DFT results

Formula	Space group	Case	Theory	Remark	Defect formation energy [eV]
1T-TiSe2	P-3m1	neutral H interstitial, 27-atom cell, Ti-rich	DFT (LDA)	doubtful: it includes the strain energy of another functional's geometry	0.45
Hf3TiC4	C2/m	neutral Hf vacancy (site 1 of 2), 32-atom cell, from the pure elements	PET-OMat-S (machine-learned potential)	-	9.07
ZrSnS2Se2	-	neutral S vacancy defect (Vac_S) in a sheet, 36-atom supercell, referenced to the pure elements	DFT-r2SCAN	doubtful: it includes the strain energy of another functional's geometry	1.03
tetragonal TaNb2C3	#139	neutral C on the Nb site (C_Nb), 30-atom supercell, referenced to the pure elements	SCAN	doubtful: it includes the strain energy of another functional's geometry	7.60
trigonal In4Ga2As5Sb	#156	neutral Sb on the As site (Sb_As) (site 1 of 5), 36-atom supercell, referenced to the pure elements	PET-OMat-S (machine-learned potential)	-	0.13
dhcp aluminium	-	neutral monovacancy (Vac_Al) (site 2 of 2), 48-atom supercell, referenced to the pure elements	DFT (LDA)	doubtful: it includes the strain energy of another functional's geometry	0.72
monoclinic Sc4In3N7	#12	neutral Sc on the In site (Sc_In) (site 2 of 2), 28-atom supercell, referenced to the pure elements	DFT-PBE	-	-4.51
trigonal WTaS3Se	#156	neutral interstitial Cu (Cu_i), 36-atom supercell, referenced to the pure elements	PET-MAD-S 1.6 (machine-learned potential)	doubtful: it includes the strain energy of another functional's geometry	0.97
nisbite (nickel diantimonide)	-	neutral Sb vacancy defect (Vac_Sb), supercell of 24 atoms, under nickel-rich conditions	SCAN	doubtful: it includes the strain energy of another functional's geometry	1.66
orthorhombic SiSn	#44	neutral Si vacancy defect (Vac_Si) (site 1 of 3), supercell of 30 atoms, under silicon-rich conditions	DFT-PBEsol	doubtful	1.68
tetragonal ZrSi5N8	#82	neutral Si vacancy defect (Vac_Si) (site 2 of 2), 28-atom supercell, referenced to the pure elements	DFT (LDA)	doubtful: the cell, or its vacuum, may be too small for this result	8.39
orthorhombic ZrSSe	#74	neutral Se vacancy defect (Vac_Se), 24-atom supercell, referenced to the pure elements	DFT-PBEsol	doubtful: it includes the strain energy of another functional's geometry	2.48